transition-state theory on PBEsol run on a single Mn adatom on bare GaN(10-10) (remark: the same calculation in r2SCAN+rVV10 missed its lab check on barriers; a lower route may have been missed; the prefactor is assumed, and may be tenfold off) finished: single-path hopping rate in the second most favorable direction at 25 °C = 3.3e-13 s⁻¹, single-path hopping rate in the second most favorable direction at 100 °C = 5e-08 s⁻¹, single-path hopping rate in the second most favorable direction at 250 °C = 0.043 s⁻¹, single-path hopping rate in the second most favorable direction at 400 °C = 90 s⁻¹
transition-state theory on RPBE with r²SCAN+rVV10's prefactor run on single Cu adatom on Cu(110) at −3% biaxial strain (remark: not checked against measurements) finished: single-path hopping rate in the second most favorable direction at 25 °C = 0.00073 s⁻¹, single-path hopping rate in the second most favorable direction at 100 °C = 1.1 s⁻¹, single-path hopping rate in the second most favorable direction at 250 °C = 4400 s⁻¹, single-path hopping rate in the second most favorable direction at 400 °C = 440000 s⁻¹